Computed values

(110)-oriented silicon with hydrogen surface termination outside the reaction site, band of the twist of SiH2 bonded to Cl and Ge (one mode per cell) at the reacting site after the step SiH2Cl2(g) → SiH2Cl* + Cl* (at two bonded surface atoms (bare Ge and bare Ge)), lateral cell size 1.3 nm² / r2SCAN+rVV10 (remark: not checked against measurements; this method's intensities are noisy on Si and Ge, and weak ones by twofold or more; the product may have lower forms) / infrared intensity per cell for polarization perpendicular to the surface 0.4 km/mol
B at the Rh(111)/TaN(0001) coincidence interface with N-terminated WC-type TaN, A = 1.00 nm² per solute, coincidence lattice of 16:13 surface meshes, azimuthal rotation 13.9°, TaN strained by 1.5% and 1.5% / PBEsol (remark: the same calculation in r2SCAN missed its lab check; an idealized interface, with no sites tried inside the TaN; the fracture surfaces are metastable) / Rice-Wang change in cleavage work per impurity atom (negative when embrittling), impurity left on the TaN side of the cleaved interface -1.08 eV
the gas-phase ion-pair formation e⁻ + SiHFBr2 → SiHFBr⁺ + Br⁻ + e⁻ / PBE0-D3(BJ)//ωB97X-D3(BJ) (remark: not checked against measurements) / 0 K thermochemical threshold energy 8.74 eV
Cu (Fm-3m), suspended (110)-oriented film, 0.76 nm in thickness,, 6 layers of atoms, upper face decorated with ordered chlorine adatoms (5.5 nm⁻²), J ∥ [001], T = 300 K / PBEsol on rescaled r2SCAN geometries (remark: not checked against measurements) / width-normalised Sharvin conductance G_Sh/W 8.26 G₀/nm / ballistic Landauer conductance per cross-sectional area G/A 0.846 ×10¹⁵ S/m² / Sharvin conductance per unit area relative to the bulk value 0.757 / CRTA conductivity divided by the bulk value at identical τ 0.572 / ballistic conductance relative to the clean film along the same crystal direction 0.799
AlN (P63mc), Ti solute atom at an Al lattice site near the I2 SF on (0001), in the q = +1 charge state / HSE06 on r2SCAN geometries (remark: not checked against measurements) / dopant segregation energy at the site closest to the fault plane, taken from the side of the polar fault with the lower dopant energy, negative values meaning segregation is favored 0.329 eV / dopant segregation energy at the most favorable site near the fault, taken from the side of the polar fault with the lower dopant energy, negative values meaning segregation is favored 0.010 eV
polar orthorhombic (Pca21) Hf0.5Zr0.5O2 with Mg on 9.38% of the cation sites and compensating vacancies on 4.69% of the O sites, stress-free, one quasi-random Zr15Hf14Mg3O61 cell / PBEsol (remark: not checked against measurements) / lattice parameter a 5.194 angstrom / lattice parameter b 5.039 angstrom / lattice constant c 5.064 angstrom
Si2V (P6222), (10-12) slab, outer planes as cut: Si2/Si/VSi/V at depths of 0.0/0.4/0.8/1.2 Å / optB88-vdW//rev-vdW-DF2 (remark: not checked against measurements) / surface energy per unit area (at mid-range chemical potentials) 2.0 J m-2
conversion of adsorbed cyclo[C(CH)CCHCHCH] into adsorbed CHCCHCHCHC on the Si-terminated (011) face of IrSi (axis order b < a < c) / RPBE//rev-vdW-DF2 (remark: not checked against measurements) / ΔE_rxn (species adsorbed separately) 0.94 eV
InGaZnO4 (amorphous, low density, 5.24 g/cm³), Ga atom (bonded to 4 O; 3.77 Å from the defect) at an O vacancy (charge +2; the missing O was bonded to 1 Ga and 3 Zn; nearest metals Zn at 1.8 Å, Ga at 2.0 Å, Zn at 2.8 Å, Zn at 2.8 Å and In at 3.5 Å) / r2SCAN (remark: such values missed their lab check; a learned potential made the glass; includes a lasting rearrangement of the glass) / C_Q(⁷¹Ga) -17.3 MHz / electric field gradient asymmetry parameter 0.23
TaN(10-11) surface reaction TaBr2* → TaBr* + Br* (ε phase, N-terminated slab) / rev-vdW-DF2 / r(Ta···Br) of the scissile bond in the transition structure 3.02 angstrom / imaginary frequency of the transition state (magnitude, rigid slab) 20 1/cm / net atomic Bader charges summed over the adsorbate in the transition state 0.20 e / ZPE correction to the forward barrier -0.01 eV
surface reaction HCOOH* + F* ⟶ HCOO* + HF* on the Ir(111) slab / harmonic transition-state theory on r2SCAN+rVV10//rev-vdW-DF2 (remark: the same calculation in rev-vdW-DF2 missed its lab check on barriers; a lower minimum lies just before the saddle) / log10 of the forward rate constant in site⁻¹ s⁻¹ at 200 °C and unit coverages 13.0 / log10 of the forward rate constant in site⁻¹ s⁻¹ at 300 °C and unit coverages 13.1 / log10 of the forward rate constant in site⁻¹ s⁻¹ at 400 °C and unit coverages 13.1
conversion of adsorbed AlH(CH3)2 and adsorbed RuCl2(CO)3 into adsorbed AlH(CH3)2Cl and adsorbed RuCl(CO)3 on Al-terminated RuAl(100) / rev-vdW-DF2 (remark: this method missed its lab check; close to its periodic image, so may depend on the cell's size; only an estimate, as no saddle converged) / reaction barrier referenced to the separately adsorbed reactants 0.17 eV
Rh (Fm-3m), suspended 0.81 nm diameter [110]-oriented nanowire, 10 atoms per period / r2SCAN (remark: magnetic here, unlike the bulk, perhaps spuriously; functionals differ widely on its moments; a lower magnetic state may have been missed) / electronic density of states at the Fermi energy, N(E_F) 1.16 states/(eV atom)
α-quartz O2Si (P3221), interstitial Pd atom (Pd_{i}), Δμ_i = 0 for all elements, relative to the elemental phases / HSE06 (remark: a lower state may be missing; a hybrid suits this metal reservoir poorly; not checked against measurements) / defect formation energy ΔH_D,q (q = -2, E_F = E_V) 17.45 eV
free-standing TiO2 in the rutile structure (P42/mnm, (101) slab, thickness = 6 cation layers), pristine surface / r2SCAN+rVV10 (remark: not checked against measurements; the k-mesh can miss a band edge) / average ionization potential of the two surfaces 6.97 eV / electron affinity averaged over both surfaces 4.58 eV / calculated electronic band gap (counting any surface states) 2.4 eV
amorphous mixed oxide of indium, gallium and zinc in the atomic proportions 2:1:2, Zn atom (bonded to 4 O at 1.87 to 2.16 Å), pristine structure from quench run 4 / r2SCAN (remark: such values missed their lab check; a learned potential made the glass; the sign means little, as η is near 1) / electric quadrupole interaction constant C_Q(⁶⁷Zn) 26.2 MHz / electric field gradient asymmetry parameter 0.98
gaseous ZrCl4(NMe3)⁻, doublet, anion of: tetrachloro(trimethylamine)zirconium / ωB97X-D3(BJ) / ZPE correction 3.491 eV
amorphous In-Ga oxide (In:Ga = 3:1), Ga atom (bonded to 4 O; 3.96 Å from the defect) at interstitial H (charge +1; as a hydroxyl; nearest metals In at 2.5 Å, In at 2.7 Å, In at 2.7 Å, In at 2.9 Å and In at 3.0 Å) / r2SCAN (remark: such values missed their lab check; a learned potential made the glass; includes a lasting rearrangement of the glass) / C_Q(⁷¹Ga) 31.0 MHz / electric field gradient asymmetry parameter 0.57
amorphous Ga2O3 (a-Ga2O3), O atom (neighbours Ga at 1.90 Å (which has 4 O), Ga at 1.93 Å (5 O), Ga at 1.93 Å (4 O)), quenched sample no. 2, free of defects, convolved with a 1 eV broadening function, energies calibrated on the observed peak of ZnO / r2SCAN with half a core hole (remark: such values missed their lab check; a learned potential made the glass) / O K-edge absorption onset at a cross section of 0.25 Mb 532.87 eV / intensity-weighted mean energy of the O K-edge absorption (528–548 eV) 538.86 eV / 1st peak energy in O K-XANES (of 4 peaks) 534.6 eV / O K-edge NEXAFS peak energy (2nd peak out of 4) 536.8 eV / position of the 3rd of 4 oxygen K-edge X-ray absorption peaks 539.3 eV / E_peak (O K-edge XAS, peak 4 of 4) 546.1 eV
the second transition state in the aqueous cleavage of the Si-O bond of Si(OH)-O at a corner of the prism Si6O9, on the edge between its two triangles, whose other corners bear H (a cluster model of SiO2) by OH⁻, 3 further explicit waters, etchant at 1 mol/L, associative path; at this point: Si-O breaks / ωB97M-V/SMD//B3LYP-D4 / Si–O(leaving group) Wiberg bond index 0.22 / IAO atomic charge at the Si centre 1.89 e / intrinsic atomic orbital (IAO) charge of the departing oxygen -1.05 e
bare GaAs(110) facet, reaction Hf(NMe2)4 → Hf(NMe2)3* + NMe2* (dissociative adsorption), 1.35 nm² slab cell / r2SCAN+rVV10 (remark: the saddle may be that of another motion) / q_Bader of the reacting Ga atom at the TS 1.03 e / q_Bader of the reacting As atom at the TS -1.00 e / q_Bader of the reacting Hf atom at the TS 2.29 e / q_Bader of the reacting N atom at the TS -1.23 e
α-Al2O3, Na at the Al position (Na_{Al}) / r2SCAN with HSE06 band edges + a polaron self-interaction correction / zero-phonon line (ZPL) for electron capture at q = -1 5.60 eV / structural relaxation energy after a defect of charge -1 captures an electron 1.47 eV / avg. phonon energy (e⁻ capture at q = -1) 86 meV / lower-bound estimate of the Huang–Rhys parameter S for electron trapping in charge state -1 17.2 / classical electron capture barrier for charge state -1 2.88 eV / FWHM at 300 K of the luminescence from electron capture by a centre of charge -1 0.87 eV
wurtzite GaN (P63mc), As on Ga's site, neutral, 1e20 defects/cm³ / HSE06 (partly with r2SCAN force constants) + T-matrix and Boltzmann transport (remark: the same calculation in r2SCAN missed its lab check) / average phonon-defect scattering rate at 1 THz due to force-constant changes only 0.13 ns⁻¹ / average phonon-defect scattering rate at 1.5 THz due to force-constant changes only 0.82 ns⁻¹ / average phonon-defect scattering rate at 2 THz due to force-constant changes only 3.7 ns⁻¹ / average phonon-defect scattering rate at 3 THz due to force-constant changes only 60 ns⁻¹ / average phonon-defect scattering rate at 4 THz due to force-constant changes only 73 ns⁻¹ / average phonon-defect scattering rate at 6 THz due to force-constant changes only 53 ns⁻¹
CoSi2(111) without adsorbates, its outer trilayer consisting of one Co plane between two Si planes, surface Co atom (bonded to 7 Si, and to C of the adsorbate; 0.6 Å below the adsorbate-free surface's top heavy atom) beside intact adsorbed COS, adsorbate coverage of 0.91 per nm² / RPBE ΔSCF on r2SCAN+rVV10 geometries (remark: its lab check passed, but had no case like this; its calibration, in a metal, may not carry over; at best metastable, as a reacted form is lower) / Co 2p3/2 core-level binding energy relative to E_F (calibrated against one experimental peak) 778.93 eV